DFT results

At the SCAN level, Al3GaZn2O8 (space group R-3m, rhombohedral) shows a calculated maximum gap around the Fermi energy of 4.207 eV and a calculated energy gap between occupied and unoccupied states of 4.207 eV. At the GGA-PBEsol level, VTiS2 (space group Pmc2_1, orthorhombic) shows an a-axis length of 3.256 angstrom, a lattice parameter b of 5.782 angstrom, a c-axis lattice parameter of 5.884 angstrom, a density ρ of 4.885 g/cc, an average distance from each atom to its closest neighbor of 2.339 angstrom and a shortest interatomic distance of 2.330 angstrom. According to GGA-PBEsol, Co2AlBe (space group Fm-3m, cubic) has a density ρ of 6.422 g/cc, an average distance from each atom to its closest neighbor of 2.346 angstrom, an a-axis length of 5.419 angstrom, a mean Be–neighbor distance (8 nearest neighbors) of 2.346 angstrom and a mean Al–neighbor distance (8 nearest neighbors) of 2.346 angstrom. According to MACE-MPA-0 (machine-learned potential), a (110)-oriented surface of Ni2Fe (space group Pmmm, orthorhombic) (8.1 Å slab) has a specific surface energy of 2.23 J/m². At the r²SCAN level, a neutral rhenium-on-hafnium antisite defect (Re_Hf) in Re2Hf (space group P6_3/mmc, hexagonal) (supercell size: 36 atoms) shows a mean outward displacement of first-shell atoms from the defect site of -0.022 angstrom and a greatest distance moved by any host atom of 0.090 angstrom. At the GGA-PBE level, a neutral zinc-site vacancy (V_Zn) (site 2 of 2) in Zn2CdO3 (space group P3m1, trigonal) (supercell size: 24 atoms) (remark: doubtful: the moment doesn't fit the electron count, so bands are partly filled on this k-mesh) shows a calculated maximum gap around the Fermi energy of 0.275 eV and a calculated energy gap between occupied and unoccupied states of 0.000 eV. According to GGA-PBE, Hf2SiGeO8 (space group P-1, triclinic) has a density ρ of 7.511 g/cc, an average distance from each atom to its closest neighbor of 1.882 angstrom, an a-axis length of 4.658 angstrom, a lattice parameter b of 5.457 angstrom, a c-axis lattice parameter of 5.473 angstrom and a mean Hf–neighbor distance (6 nearest neighbors) of 2.091 angstrom. According to GGA-PBEsol, a neutral silicon-site vacancy (V_Si) (site 1 of 4) in MoW3Si8 (space group P2/m, monoclinic) (vs. pure elements, 24 atoms/cell) has a formation enthalpy of 3.05 eV. According to GGA-PBEsol, a (11-20)-oriented surface of delafossite AlAgO2 (space group R-3m, rhombohedral) (8.7 Å slab) (remark: doubtful: it includes the strain energy of another functional's geometry) has a specific surface energy of 1.34 J/m². At the GGA-PBE level, a neutral Si vacancy (site 2 of 2) in HfZrSi2O8 (space group Pm) (24-atom cell) shows a largest atomic spin magnetic moment of 1.141 Bohr magnetons. According to SevenNet-l3i5+D3(BJ) (machine-learned potential), TiHfMgO5 (space group C2/m, monoclinic) has a frequency of the lowest Γ-point optical mode (negative values denote imaginary frequencies) of 83.68 cm⁻¹. At the r²SCAN level, a (11-20)-oriented surface of CoPtO2 delafossite (5.6 Å slab) (remark: doubtful: it includes the strain energy of another functional's geometry) shows a specific surface energy of 2.01 J/m². At the GGA-PBE level, a (11-20)-oriented surface of δ-WN (space group P-6m2, hexagonal) (7.2 Å slab) shows an electronic DOS g(EF) of 0.680 states/eV per atom. According to PET-OMat-S (machine-learned potential), a (11-20)-oriented surface of Cu4Ag3Pt (space group R3m, rhombohedral) (6.8 Å slab) has a specific surface energy of 1.19 J/m². At the LDA level, a nanosheet of VScTe10 (space group Amm2, orthorhombic) (2-layer-thick film) (remark: doubtful) shows a density of states within about 0.2 eV of the Fermi energy of 0.404 states/eV per atom and a spin polarisation in the vicinity of the Fermi level of 43.15 %. According to r²SCAN, the (100) surface of RuCo5 (space group C2/m) (18.3 Å film) has a net magnetic moment μ of 1.65 μB per atom. At the GGA-PBE level, a (11-20)-oriented surface of MoNbN2 (space group P-6m2, hexagonal) (8.8 Å slab) shows a density of states within about 0.2 eV of the Fermi energy of 0.375 states/eV per atom. At the PBE+D3(BJ) level, a sheet of BiSb5Te9 (space group Cm) (2 layers) shows a cleaving energy of 0.46 J/m². According to r²SCAN, a (100)-oriented surface of SnNi2Sc2 (space group P4/mbm, tetragonal) (3.5 Å slab) has a vacuum work function of 3.21 eV. At the PET-OMAD-S (machine-learned potential) level, InAlMgS4 (space group Imma, orthorhombic) shows a bulk elastic modulus of 73 GPa. At the LDA level, a (10-10)-oriented surface of hexagonal Laves phase Al2Hf (4.5 Å slab) (remark: doubtful: it includes the strain energy of another functional's geometry) shows a specific surface energy of 1.89 J/m². According to GGA-PBEsol, Sc2YAlO6 (space group Cm) has an a-axis length of 11.50 angstrom, a lattice parameter b of 3.161 angstrom and a c-axis lattice parameter of 6.832 angstrom. According to RPBE+D3, a (11-20)-oriented surface of AlInCu2O4 (space group R-3m, rhombohedral) (7.7 Å slab) (remark: doubtful: it includes the strain energy of another functional's geometry) has a specific surface energy of 0.93 J/m². At the HSE06@PBE level, a (11-20)-oriented surface of SnSi5 (space group P3m1, trigonal) (8.0 Å layer with hydrogen surface passivation) shows an ionization potential (IP) of 5.04 eV.